Bi2 Ni1 Zr6 (space group P-62m, #189), (11-21)-oriented surface, spin-restricted by DFT-r2SCAN -> surface energy 1.5 J/m^2
Be2 Ge1 P4 Si1 (space group I-4, #82) by DFT-r2SCAN -> ion-clamped dielectric constant (r²SCAN) 9.15